- tetragonal SiS2: PBE+D3 relative total energy (Ibam phase taken as zero) 13.22 meV atom⁻¹
- ZnSiO3 (space group Ibam, No. 72), initial structure: C2/c: DFT-LDA relative total energy (Ibam phase taken as zero) 0.000 meV atom⁻¹
- akimotoite (MgSiO3) (space group R-3): PBE+D3(BJ) relative total energy (Ibam phase taken as zero) -12.30 meV atom⁻¹
- SiSe2 (space group Pa-3): PBEsol+D3(BJ) (remark: doubtful: it includes the strain energy of another functional's geometry) relative total energy (Ibam phase taken as zero) 169.7 meV atom⁻¹